Computed values

When LaPd3Ge [Imma, orthorhombic] is calculated with SOGGA, the mean atomic volume is 19.1 Å³ per atom.

We ran DFT (r2SCAN) on Nb2TiMoC4 [I-4m2] and found that its mean atomic volume is 10.7 Å³ per atom.